Calculated properties

Ca3VN3 in Cmcm by DFT-r2SCAN => optical permittivity ε_opt 7.39, lowest optical phonon frequency at Γ 62 cm⁻¹, highest phonon frequency at Γ with the non-analytical term correction 827 cm⁻¹, wavenumber of the lowest infrared-active vibration 138 cm⁻¹, zero-frequency birefringence 0.738
monoclinic Mg4VO5 in C2/m, no. 12 by HSE06, on the structure from r2SCAN+U => optical permittivity ε_opt 3.37